La₂Si₂O₇ with an amorphous structure, reaction Si-O + HF → Si-F + H-O of one molecule with one Si-O bond, at one 1.64 Å bond picked for a low product, with the attacked Si bonded to 4 O, and the leaving O to 1 Si and 2 La at angles of 96° and 108° to the bond / PBE0-D3(BJ) on r2SCAN+rVV10 geometries (remark: a learned potential made the glass; the highest of 2 saddles; a higher saddle may lie on the way) / theoretical gap of the cell at Γ (at the transition state) 6.65 eV
CoSi₂(110), Co/Si-terminated: cyclo[CH(CH₂CH₃)CH₂CH₂CH₂CH₂]* → cyclo[C(CH₂CH₃)CH₂CH₂CH₂CH₂]* + H* / RPBE//rev-vdW-DF2 / energy of the transition state relative to the gas-phase reactant 1.80 eV
gaseous Cr(C2H4)(CO)5, name: pentacarbonyl(ethylene)chromium / G0W0@ωB97X-D3(BJ)//ωB97X-D3(BJ) (remark: not checked against measurements) / binding energy of occupied level 1 (counted from the highest, with levels of like energy grouped) 7.7 eV / binding energy of occupied level 2 (counted from the highest, with levels of like energy grouped) 8.0 eV / binding energy of occupied level 3 (counted from the highest, with levels of like energy grouped) 11.1 eV / binding energy of occupied level 4 (counted from the highest, with levels of like energy grouped) 13.6 eV / binding energy of occupied level 5 (counted from the highest, with levels of like energy grouped) 13.8 eV / binding energy of occupied level 6 (counted from the highest, with levels of like energy grouped) 14.0 eV
β-Si3N4(0001) with 6.0 NH2 and 6.0 NH per nm², O atom (in C2CoNO3; bonded to C; one of 2 alike) of the adsorbed product of the step Co(CO)3(NO) → Co(CO)2(NO)* + CO, coverage 0.67 per nm² / r2SCAN+rVV10 (remark: the product may have lower forms) / bond length O-C 1.15 Å / height above the adsorbate-free surface's top heavy atom 3.3 Å